Calculated properties

amorphous In-Ga-Zn oxide (In:Ga:Zn = 1:4:1), O atom (bonded to 1 In and 2 Ga; 3.09 Å from the defect) at an O vacancy (charge +2; the missing O was bonded to 1 In and 2 Ga; nearest metals Ga at 2.6 Å, In at 2.7 Å, Ga at 3.1 Å, Ga at 3.3 Å and Zn at 3.4 Å); HSE06 on r²SCAN geometries (remark: such values missed their lab check; a learned potential made the glass; includes a lasting rearrangement of the glass); nuclear quadrupole coupling constant C_Q of ¹⁷O 6.41 MHz
a-Ga-Zn-O (cation ratio Ga:Zn = 2:1), O atom (bonded to 2 Ga and 1 Zn; 2.76 Å from the defect) at an O vacancy holding one H (charge +1; as H on metal; the missing O was bonded to 2 Ga and 2 Zn; nearest metals Ga at 1.8 Å, Zn at 2.1 Å, Ga at 2.4 Å, Zn at 2.6 Å and Ga at 3.4 Å); DFT (r2SCAN) (remark: such values missed their lab check; a learned potential made the glass); nuclear quadrupole coupling constant C_Q of ¹⁷O 5.40 MHz; asymmetry parameter of the nuclear quadrupole interaction 0.47